YMg3Hf12C4N12 (Im-3m) was studied in DFT (r2SCAN), where its formation energy equals -1.7 eV/atom. Within vdW-DF3-opt2, NbTe3 (Cmcm) is found to have a formation energy of -0.4 eV/atom. Within DFT (r2SCAN), PdAu (I4_1/amd) is found to have a formation energy of -0.1 eV/atom. Within DFT (r2SCAN), Li2ThS3 (C2/m) is found to have a formation energy of -1.9 eV/atom. Within r2SCAN+U, PbV4O9 (P4/n) is found to have a formation energy of -2.3 eV/atom. Within DFT (r2SCAN), Ni3Hf7S14 (P-3) is found to have a formation energy of -1.6 eV/atom. HfO2 (Pc) was studied in PBE0, where its formation energy equals -3.6 eV/atom. In experiments on HfO2 (monoclinic, P21/c), the formation enthalpy is -1144.7 kJ/mol (298 K). Within r2SCAN+rVV10, NaLiMgSiS4 (Pc) is found to have a formation energy of -1.3 eV/atom. Within r2SCAN+rVV10, CdZn(CN2)2 (I-42d) is found to have a formation energy of -0.1 eV/atom. Th2P3S (Pmma) was studied in optB86b-vdW, where its formation energy equals -1.5 eV/atom. Within DFT (r2SCAN), AgGaGeSiP4 (I-4) is found to have a formation energy of -0.2 eV/atom. Within DFT (r2SCAN), Eu2Ag7Zn2In8 (C2/m) is found to have a formation energy of -0.2 eV/atom. Within r2SCAN+rVV10, NaSc2PS2 (P-3m1) is found to have a formation energy of -1.9 eV/atom. Within DFT (r2SCAN), SrV2O6 (Pnma) is found to have a formation energy of -2.8 eV/atom. ZrSnO3 (R-3) was studied in DFT (r2SCAN), where its formation energy equals -2.7 eV/atom. Within DFT (PBEsol), HfAlAs (P4/nmm) is found to have a formation energy of -0.6 eV/atom. ThSn2O6 (Pca2_1) was studied in DFT (r2SCAN), where its formation energy equals -2.6 eV/atom. SnO (P2_13) was studied in DFT (r2SCAN), where its formation energy equals -1.3 eV/atom. As measured, SnO (tetragonal, P4/nmm) has a formation enthalpy of -286 kJ/mol. LiBaN (Pca21) was studied in r2SCAN+rVV10, where its formation energy equals -0.6 eV/atom. Cu2AgSnP7 (P21) was studied in hybrid DFT (HSE06), where its formation energy equals -0.1 eV/atom. LiCa5BiS2F10 (I4mm) was studied in DFT (r2SCAN), where its formation energy equals -3.5 eV/atom. AcP (Fm-3m) was studied in DFT (r2SCAN), where its formation energy equals -1.8 eV/atom. Within DFT (r2SCAN), AlS (P2/m) is found to have a formation energy of -1.0 eV/atom. Within r2SCAN+rVV10, KCaBi (Pnma) is found to have a formation energy of -0.9 eV/atom. LiSr2La3Al2Ta2O15 (R-3c) was studied in DFT (r2SCAN), where its formation energy equals -3.4 eV/atom. Li5Ta3O10 (P-1) was studied in DFT (r2SCAN), where its formation energy equals -2.8 eV/atom. Within r2SCAN+rVV10, PbCuCrS3 (Cmcm) is found to have a formation energy of -0.7 eV/atom. Within DFT (r2SCAN), LiMg3Ti2B12 (P6mm) is found to have a formation energy of -0.5 eV/atom. MgAl2Ta2O9 (Cc) was studied in DFT (r2SCAN), where its formation energy equals -3.1 eV/atom. Within DFT (r2SCAN), Al2S3 (R-3c) is found to have a formation energy of -1.2 eV/atom. In experiments on Al2S3 (P61), the formation enthalpy is -724 kJ/mol (single crystal, 298 K). Within DFT (r2SCAN), Sr4LaPt2 (P-1) (no spin) is found to have a formation energy of -0.7 eV/atom. Within r2SCAN+U+rVV10, Cu2MgO3 (Pmmn) is found to have a formation energy of -1.5 eV/atom.